transition-state theory on ωB97M-V//r2SCAN+rVV10 predicts that (cyclopentadienyl)tris(dimethylamido)hafnium adsorbed on a full inhibitor layer of methanesulfonic acid (bound by MeSO3H + OH* → CH3SO3* + H2O; 3.4 per nm²) on OH-terminated amorphous SiO2 (4.1 OH nm⁻²) (supercell area of 1.45 nm²) (remark: not checked against measurements; one patch of a glass that a learned potential made; the slab has a lower form; with estimated vibrations) has a log10 of the rate constant for non-dissociative desorption in s⁻¹ at 150 °C of 10.4 and a log10 of the rate constant for non-dissociative desorption in s⁻¹ at 250 °C of 12.0.